First-principles data

Electron carriers in Ag2 In2 Se1 Te3 [C2, monoclinic] was studied in HSE06 + SOC, where its Seebeck coefficient S at T = 300 K and doping concentration 1e+18 cm⁻³ equals -187 μV/K and its Seebeck coefficient S at T = 300 K and doping concentration 1e+19 cm⁻³ equals -62 μV/K.
Electron carriers in Ga3 Ge2 O14 Pb3 Sb1 [P321, trigonal] was studied in HSE06 + SOC, where its Seebeck coefficient S at T = 300 K and doping concentration 1e+18 cm⁻³ equals -416 μV/K, its Seebeck coefficient S at T = 300 K and doping concentration 1e+19 cm⁻³ equals -225 μV/K and its Seebeck coefficient S at T = 300 K and doping concentration 1e+20 cm⁻³ equals -75 μV/K.
Holes in the valence band of silver scandium sulfide AgScS2 [P-3m1, trigonal] was studied in r²SCAN + SOC (remark: The undoped crystal's own electrons and holes change the coefficient by 10 μV/K or more up to 10¹⁸ per cm³ at 900 K, and the second set's often at heavier doping and lower temperature too. Those values hang on the gap, and on giving electrons and holes the same relaxation time. r2SCAN usually makes a gap too narrow. HSE06 gives these bands a gap of 1.91 eV), where its Seebeck coefficient S at T = 300 K and doping concentration 1e+18 cm⁻³ equals 533 μV/K, its Seebeck coefficient S at T = 300 K and doping concentration 1e+19 cm⁻³ equals 346 μV/K, its Seebeck coefficient S at T = 300 K and doping concentration 1e+20 cm⁻³ equals 212 μV/K and its Seebeck coefficient S at T = 300 K and doping concentration 1e+21 cm⁻³ equals 97 μV/K.
Within HSE06 + SOC, holes in the valence band of O7 S2 Zn1 [P-1, triclinic] (remark: The holes are so heavy that they may hop rather than move in bands, which the calculation assumes) is found to have a Seebeck coefficient S at T = 300 K and doping concentration 1e+18 cm⁻³ of 723 μV/K, a Seebeck coefficient S at T = 300 K and doping concentration 1e+19 cm⁻³ of 525 μV/K, a Seebeck coefficient S at T = 300 K and doping concentration 1e+20 cm⁻³ of 328 μV/K and a Seebeck coefficient S at T = 300 K and doping concentration 1e+21 cm⁻³ of 141 μV/K.